[r2SCAN] α-quartz SiO2 in No. 154, C-H pair (C_O–H_i), charge 0, C1 symmetry, local vibrational mode: the 2nd highest of 2, a bend or wag of H across its bond to C, in a phonon gap (remark: its lab check passed, but had no case like this): Δω_harm (¹²C→¹³C at defect C) = -8.2 cm^-1
[RPBE//rev-vdW-DF2] bond scission of adsorbed (CH3)2NNH2 that gives CH3N(CH2)NH2* and H* on tungsten (110): Ea from the adsorbed reactant = 0.59 eV, transition-state energy referenced to the vapour-phase reactant = -0.12 eV
[rev-vdW-DF2] RuH on Ru(0001): shortest bond from adsorbate Ru to surface Ru = 2.36 Å, shortest interfacial H–Ru bond, adsorbate H to surface Ru = 1.84 Å, Ru–H bond length in the adsorbate = 1.75 Å
[r2SCAN+rVV10] AlN(0001) with its top Al layer fully capped by NH2 and NH3 in a 3:1 ratio, surface Al atom (bonded to 4 N; 1.8 Å below the surface's top heavy atom; one of 12 alike) (remark: the slab has an unscreened polarization field): min. Al-N bond distance = 1.85 Å, longest Al–N bond length = 1.90 Å
[ωB97M-V//ωB97X-D3(BJ)] gaseous AlCpH2, name: (cyclopentadienyl)dihydridoaluminium: C 2p character of the orbital vacated on vertical ionization = 64 %, H 1s character of the orbital vacated on vertical ionization = 31 %, r.m.s. radius of the orbital that loses an electron on vertical ionisation = 2.1 Å
[r2SCAN] a-InGaZnO4, O atom (bonded to 2 Ga and 1 Zn at 1.84 to 1.98 Å) (the higher in coupling of 2 such), defect-free, quenched sample 7 (remark: such values missed their lab check; a learned potential made the glass): oxygen-17 quadrupolar coupling C_Q = 6.10 MHz, EFG asymmetry parameter η = 0.50
[optB88-vdW//rev-vdW-DF2] Ti(CH3CH(CH3)O)4(NH2) adsorbed on N/Ti-terminated TiN(100) (remark: the same calculation in rev-vdW-DF2 missed its lab check): formation energy E_f with respect to solid titanium and gaseous CH4, H2O, NH3 and H2 = -1.39 eV
[RPBE//rev-vdW-DF2] dissociation step *CH2CO → *CH2 + *CO on the (211) facet of Ir (remark: not checked against measurements): ΔrE for separately adsorbed species = -1.38 eV